At the LAK level, SrHgPb (P6₃mc) (cell and coordinates from the r²SCAN meta-GGA) shows a ballistic-limit conductance per cross-sectional area, current crossing the (0001) plane of 0.0605 ×10¹⁵ S/m², a ballistic-limit conductance per cross-sectional area, current crossing the (101̄0) plane of 0.0736 ×10¹⁵ S/m², a ballistic-limit conductance per cross-sectional area, current crossing the (112̄0) plane of 0.0733 ×10¹⁵ S/m² and a ballistic-limit conductance per cross-sectional area, current crossing the (101̄1) plane of 0.0709 ×10¹⁵ S/m².
At the scalar-relativistic r2SCAN level, an isolated pair of neutral H and V atoms (lowest electronic state found, classical scattering by the repulsive part of the potential, H striking V at rest, by laboratory energy) (remark: not checked against measurements) shows a nuclear stopping cross-section Sn(E) at E = 102 eV of 3.05 eV Å², a nuclear stopping cross-section Sn(E) at E = 306 eV of 4.13 eV Å², a nuclear stopping cross-section Sn(E) at E = 1020 eV of 4.40 eV Å² and a nuclear stopping cross-section Sn(E) at E = 3059 eV of 3.60 eV Å².
At the r2SCAN+rVV10 level, the band of the symmetric C-H stretch of CH3 bonded to C (one mode per cell) at the reacting site before the step Et* + H* → C2H6 (earlier: C2H6 dissociates at a bond to H) on clean Ru(0001) (1.0 nm² supercell) (remark: such values missed their lab check in r2SCAN+rVV10) shows a harmonic frequency ω of 2998 cm^-1, an anharmonic frequency (Morse estimate) of 2867 cm^-1 and a harmonic wavenumber with deuterium substituted for hydrogen of 2154 cm^-1.
At the r2SCAN-D4//ωB97X-D3(BJ) level, the gas-phase ion-pair formation e⁻ + SnMe3(NC4H8) → SnMe2(NC4H8)⁺ + CH3⁻ + e⁻ (ligand: pyrrolidino) (remark: not checked against measurements) shows a thermodynamic energy threshold E_thr at 0 K of 8.60 eV.
According to r2SCAN, Si_Hf-V_O in monoclinic HfO₂ (P2₁/c) (minimum-energy configuration at every charge state) (remark: not checked against measurements) has a relaxation volume of the defect with charge -1, electron chemical potential at the VBM of 4.3 Å^3 and a relaxation volume in charge state -1 with the Fermi level at the conduction band minimum of 3.4 Å^3.
According to RPBE, Zn substituting for Al at the Σ5 (310)[001] symmetric tilt grain boundary in CsCl-type NiAl (one solute atom per 0.78 nm²) (remark: not checked against measurements) has a Rice-Wang strengthening energy per solute atom (positive = strengthening, negative = embrittling), solute left at its as-cleaved site of 0.10 eV.
At the TASK on r2SCAN geometries level, Si-doped ZnO (P63mc, 6.25% of Zn sites substituted, 2.6×10²¹ cm⁻³) (regularly spaced neutral dopants, constrained to the pristine r2SCAN cell, no SO coupling) (remark: the same calculation in HSE06 missed its lab check) shows a computed energy gap change of the dopant-free host with an equal number of excess electrons in a homogeneous neutralizing background of -0.279 eV, a shift of the absorption edge to higher energy in the dopant-free host with the same number of extra electrons in jellium of 2.518 eV, an optical effective mass of the undoped host with the same number of electrons added in a jellium background of 0.665 m₀ and an unscreened plasma frequency of the undoped host with the same number of electrons in a jellium background of 3.31 eV.
According to r2SCAN, Al₂O₃ (R3̄c) (corundum phase, [0001] compression, transverse and shear stresses relaxed) (remark: past the first instability in r2SCAN) has an interatomic distance of the most elongated Al-O neighbor pair at 24% strain in compression of 1.851 Å, an interatomic distance of the most elongated Al-O neighbor pair at 26% strain in compression of 1.857 Å, an interatomic distance of the most elongated Al-O neighbor pair at 28% strain in compression of 1.864 Å and an interatomic distance of the most elongated Al-O neighbor pair at 30% strain in compression of 1.871 Å.
According to r2SCAN, Si_Ga-Hᵢ in alpha-GaN (charge state 0) (remark: such values missed their lab check) has a N 1s EB(defective) − EB(pristine) in the initial-state picture for an atom 1.8 Å from the defect centre of 0.17 eV, a ΔEB(N 1s) relative to the perfect crystal (initial state, mean of 2 atoms 1.9 Å from the defect centre) of 0.00 eV, a N 1s EB(defective) − EB(pristine) in the initial-state picture for an atom 2.7 Å from the defect centre of 0.24 eV, an initial-state N 1s core-level binding-energy shift relative to the perfect crystal (single atom 2.9 Å from the defect center, lower value of the 2 inequivalent sites at that distance) of -0.21 eV and an initial-state N 1s core-level binding energy shift relative to the pristine crystal, averaged over 2 atoms at 2.9 Å from the defect center (higher value of 2 inequivalent site types at that distance) of -0.07 eV.
At the CCSD(T)//ωB97X-D3(BJ) level, the gas-phase dissociative ionization e⁻ + BH(NH3) → B(NH3)⁺ + H + 2 e⁻ (remark: not checked against measurements; a ground state's spin is unsure; spin-contaminated) shows a thermodynamic energy threshold E_thr at 0 K of 9.34 eV.
At the r2SCAN+rVV10 level, the reaction GaI3* → Ga vacancy + GaI3(g) at a top Ga atom (originally bonded to 3 F and 2 O) on (010) surface of fluorinated β-Ga₂O₃, 11.6 F atoms/nm² (surface unit cell of 1.37 nm²) (remark: not checked against measurements; a state may be metastable; the surface is metastable, as it has a lower form) shows a desorption energy of the volatile etch product of 3.58 eV.
At the HSE06 ΔSCF level, an O atom (bonded to 2 Si at 1.63 to 1.66 Å with an angle of 130°; 3.4 Å from the defect's centre; 0.8 Å into the amorphous SiO2 from the interface) at a Si dangling bond (backed by two Si and one Ge) (charge 0; spin moment 1 μB; 0.8 Å into the Si0.5Ge0.5 from the interface) in a stack of SiO2 on Si0.5Ge0.5(001) strained to Si (remark: atoms' shifts narrowly missed their lab check; one small model of the interface; the alloy is an ordered stand-in; the mean of any spin-split line) shows an O 1s CLS vs. mean BE inside defect-free a-SiO₂ of -1.14 eV.
At the ωB97X-D3(BJ) level, the pre-reaction complex for the gas-phase abstraction reaction SiH(CH₃)₃ + O → Si(CH₃)₃ + OH (triplet state) shows a r_Si–H (bond cleaved in the reaction) of 1.51 Å, a Mayer bond order of the reaction's scissile Si–H bond of 0.88, a distance between the O and H atoms that become bonded in the reaction of 2.07 Å and a MBO of the O–H bond that forms in the reaction of 0.07.
At the r2SCAN on r2SCAN+rVV10 geometries level, intact adsorbed HCOOH on β-Si₃N₄(0001) surface with 6.0 NH₂ and 6.0 NH groups per nm² (coverage 0.67 × 10¹⁴ cm⁻²) shows a vacuum-level shift upon adsorption (vs. the adsorbate-free surface) of 0.44 eV.
According to rev-vdW-DF2, an adatom of O on free-standing monolayer WS2 (2H) under 2% biaxial compression (remark: such values missed their lab check) has an acceptor level (0/1-) above Ev of 2.15 eV, an acceptor level (0/1-) below Ec of -0.28 eV and an ε(0/-1) vs. vacuum of -3.69 eV.
According to r2SCAN, Bi_In in cubic In₂O₃ (charge state 0, at the In site coordinated by 6 O at 2.13–2.23 Å) has a mean Bader charge on 4 O atoms at 2.3 Å from the defect centre of -1.27 e, a mean Bader charge on 2 O atoms at 2.4 Å from the defect centre of -1.28 e, a mean Bader charge on 6 In atoms at 3.4 Å from the defect centre of 1.93 e, a mean Bader charge on 2 O atoms at 3.9 Å from the defect centre of -1.29 e, an In Bader charge (one atom, 3.9 Å from the defect center) of 1.93 e and an O Bader charge (one atom, 4.8 Å from the defect center) of -1.29 e.
According to r2SCAN+rVV10, a 5-layer stack of BN in Ab Bc Cb Bc Cb stacking (atomic planes listed from the bottom, A/B/C for anions and a/b/c for cations) (remark: not checked against measurements) has a M-point conduction-band minimum (CBM) measured from the upper-surface vacuum level of -1.246 eV, a CBM weight on layer 1 from the bottom of 6 %, a CBM weight on layer 2 from the bottom of 24 %, a CBM weight on layer 3 from the bottom of 40 %, a CBM weight on layer 4 from the bottom of 25 % and a CBM weight on layer 5 from the bottom of 5 %.
According to LC-ωPBE-D3(BJ)/SMD//B3LYP-D4, Ge-Si cleavage by aqueous HF/CH3COOH in a GeH₂(SiH₃)-SiH₃ cluster representing SiGe (direct reaction with 1 M pre-associated etchant without forming an adduct, 3 extra explicit solvent waters) (remark: this method missed its lab check; ωB97M-V's barriers for Ge and SiGe are far above those from measured etch rates) has a free energy of activation ΔG_act (25 °C, max. rise from reactants or any prior minimum) of 173.4 kJ mol⁻¹ and a common logarithm of the transition-state theory (TST) rate per bond per second with 1 molar pre-associated etchant at 25 °C of -17.6.
According to PBE0-D3(BJ)//ωB97X-D3(BJ), the gas-phase dissociative electron attachment e⁻ + RhI4 → RhI3 + I⁻ (remark: not checked against measurements; a ground state's spin is unsure) has a thermodynamic energy threshold E_thr at 0 K of -1.42 eV.
At the PBEsol level, the Ge solute–vacancy exchange jump into a neighboring Ir site of Ir (Fm3̄m) (migration path of 2.72 Å, initial-to-final site vector (0, 0.5, 0.5) in crystal coordinates) (remark: not checked against measurements) shows an energy barrier Eb of 0.24 eV.
According to ωB97X-D3(BJ), gaseous InF2⁻ (singlet, anion of: indium difluoride) has an energy of zero-point vibrations of 0.062 eV.
According to ωB97M-V//r2SCAN+rVV10, the reaction OH* + HCOOH → O2CH* + H2O on amorphous SiO₂ with a methylated surface, used as a model of SiOCH, having 2.8 Si-CH₃ and 1.4 OH per square nanometer (1.45 nm² surface unit cell) (remark: not checked against measurements; one patch of a glass that a learned potential made; the slab may have a lower form) has a reaction energy to the adsorbed products, relative to the separated reactants of -0.34 eV, a reaction energy to the fully separated products, referenced to the separated reactants of 0.03 eV and a reaction energy for desorption of the gaseous product of 0.37 eV.
According to PBE0-D3(BJ), the gas-phase reaction IrCp(CO)(PEt3) → IrCp(CO) + PEt3 (remark: not checked against measurements; a ground state's spin is unsure) has a BDE_298 of 316.9 kJ mol⁻¹ and an entropy change of the reaction at 298 K and 1 bar of 206 J/(mol K).
According to harmonic transition-state theory on r2SCAN+rVV10//rev-vdW-DF2, the cleavage of adsorbed CH₃N into adsorbed CH₃ and one N adatom on the N-terminated (101̄1) face of epsilon-TaN (remark: the same calculation in rev-vdW-DF2 missed its lab check on barriers) has a log10 of the forward rate constant in s⁻¹ at 200 °C of -3.2, a log10 of the forward rate constant in s⁻¹ at 300 °C of -0.3, a log10 of the forward rate constant in s⁻¹ at 400 °C of 1.7 and a log10 of the site-normalized backward rate constant in s⁻¹ at unit coverages, 300 °C of -4.7.
At the rev-vdW-DF2 level, Ir–CH₂CHCH₂ bond cleavage in adsorbed Ir(CH₂CHCH₂) to give adsorbed fragments on Si-terminated IrSi(011) (lattice constants b < a < c) (remark: this method puts whole depositions too far uphill) shows a reaction energy at infinite separation of the adsorbed species of 0.71 eV.
At the PBE0-D3(BJ)/SMD//B3LYP-D4 level, the aqueous cleavage of the Ga-As bond of Ga(OH)2(H2O)-AsH2 (a cluster model of GaAs) by H2SO4 (3 further explicit waters, etchant at 1 mol/L, its parts already together, an alternative to the lowest path found, a path on which the metal first binds the new group) (remark: this method missed its lab check; the vibrations don't confirm a saddle; the metal has fewer neighbors than in many solids, so may react far more easily than its film; the metal may hold too few waters; ωB97M-V's barriers on metals are below measured ones) shows a free energy of activation ΔG_act (25 °C, max. rise from reactants or any prior minimum) of 71.2 kJ mol⁻¹.
At the HSE06 on r2SCAN geometries level, InGaZnO₄:Nb (R3m, 11.1% substitution on the Ga site, [Nb] = 1.4×10²¹ cm⁻³) (crystal with separate Ga and Zn layers, neutral dopants in a periodic supercell, undoped r2SCAN lattice parameters, Cs site symmetry, without SOC) (remark: not checked against measurements; another form is close in energy, and other methods may prefer it) shows a Fermi level position with respect to the conduction band edge (EF − Ec) of 1.306 eV.
At the r2SCAN+rVV10 level, the ML GaS/ML Ga₂S₃ vdW heterostructure (Ga₂S₃ in the polar α-In₂Se₃ phase) (1×1 on 1×1 cells, the polar layer strained to fit) (remark: not checked against measurements) shows a biaxial strain of the α-In2Se3-type Ga2S3 layer of -0.46 %, a magnitude of the electrostatic potential step across a lone α-In2Se3-type Ga2S3 layer on this lattice of 1.611 V and a GaS layer biaxial strain of 0.00 %.
At the HSE06 level, Hf₅Si₃ (P6₃/mcm) (cell and coordinates from the r²SCAN meta-GGA) shows an average Fermi velocity of 5.25 ×10⁵ m/s.
At the PBEsol + Boltzmann transport with a constant mean free path level, Pt₂Si₃ (P6₃/mmc) (cell and coordinates from the r²SCAN meta-GGA) (remark: not checked against measurements) shows an orbital MR (B ⊥ I, Bλ = 100 T nm, three-axis average) of 1.5 %, an orbital MR (B ⊥ I, Bλ = 1000 T nm, three-axis average) of 32 %, an orbital magnetoresistance with field parallel to current (average of three axes, B times mean free path = 100 T nm) of 0.57 % and an orbital magnetoresistance with field parallel to current (average of three axes, B times mean free path = 1000 T nm) of 9.9 %.
According to r2SCAN, NiSb₂ (Pnnm) (geometry optimized at the r²SCAN level, axis convention c < a < b) has a ballistic-limit conductance per cross-sectional area, current crossing the (001) plane of 0.533 ×10¹⁵ S/m², a ballistic-limit conductance per cross-sectional area, current crossing the (100) plane of 0.496 ×10¹⁵ S/m², a ballistic-limit conductance per cross-sectional area, current crossing the (010) plane of 0.459 ×10¹⁵ S/m², a ballistic-limit conductance per cross-sectional area, current crossing the (110) plane of 0.493 ×10¹⁵ S/m², a ballistic-limit conductance per cross-sectional area, current crossing the (101) plane of 0.541 ×10¹⁵ S/m² and a ballistic-limit conductance per cross-sectional area, current crossing the (011) plane of 0.516 ×10¹⁵ S/m².
At the PBE0-D3(BJ)/SMD//B3LYP-D4 level, the aqueous oxidation of the Ge-Si bond of GeHF2-SiH3 (a cluster model of SiGe) by peracetic acid (3 further explicit waters, etchant at 1 mol/L, multistep oxidation) (remark: this method missed its lab check; in ωB97M-V/SMD it lies below a neighboring minimum, so is no barrier from that side) shows a ΔG‡(TS1) vs. separated reactants (Si–O formation + H transfer, 25 °C) of 64.4 kJ mol⁻¹.